DFT results

- HfPdNiAl [P-6m2, no. 187]: SevenNet-0 (machine-learned potential) θD from the mean sound velocity 271.3 K
- KLiTlAs [R3m, no. 160]: PBEsol+D3(BJ) θD from the mean sound velocity 189.0 K
- V5W3Pd4 [Imm2, no. 44]: DFT (PBEsol) θD from the mean sound velocity 334.5 K
- ordered Si0.5Sn0.5 [P63mc, no. 186]: DFT (PBEsol) θD from the mean sound velocity 320.8 K